Computed values

crystal & symmetry & case & functional & remark & result \\
\hline
ordered Sr0.5Ca0.5AuGa & P-3m1 & -2% strain applied along the [0001] axis & DFT-PBEsol & - & energy difference ΔE with respect to the unstrained lattice 1.174 meV per atom; applied uniaxial stress (σ > 0 for tension) -0.992 GPa \\
A15 CoV3 & - & - & r2SCAN+rVV10 & - & average volume per atom 12.2 A^3/atom \\
InNiY & C2/m & - & PET-OMat-S (machine-learned potential) & without LO-TO splitting & highest Γ-point phonon frequency 199 1/cm \\
NbTi3Si2 & Cmmm & - & DFT-r2SCAN & - & DOS within ~0.4 eV of EF 0.581 states/eV per atom; ΔE vs. Fmm2 order 11.42 meV per atom \\
SnC2N4 & Pn-3m & - & r2SCAN+rVV10 & - & average volume per atom 27.7 A^3/atom \\
Ir8Fe & I4/mmm & (001) plane strained biaxially by +3% & PBEsol+DMFT & - & max. long-lived d moment (PM state) 1.375 μB; largest equal-time local magnetic moment of any d shell 2.268 μB; mass enhancement factor 1.480 \\
ordered Ba0.25Ca0.75O & Cmmm & - & r2SCAN+rVV10 & doubtful: it includes the strain energy of another functional's geometry & E_form -3.09 eV atom⁻¹ \\
LaNiAl & C2/m & - & DFT-HSE06 & - & average volume per atom 20.9 A^3/atom \\
PtNi3Rh4Ge4 & P-43m & at 9 GPa & AM05 & - & computed energy band gap 0.00 eV \\
V3BaO8 & C2/m & biaxially strained by +2% in the (001) plane, cell otherwise fixed & DFT-r2SCAN & - & computed energy band gap 0.00 eV \\
Hf3MnPd12 & P4/mmm & - & MACE-MPA-0 (machine-learned potential) & - & average volume per atom 16.0 A^3/atom \\
Ni2PtCoW2 & P4mm & - & LAK & - & DOS within ~0.2 eV of EF 0.703 states/eV per atom; spin polarisation in the vicinity of the Fermi level -15.41 %; largest single-site spin moment (m_max) 1.883 μB \\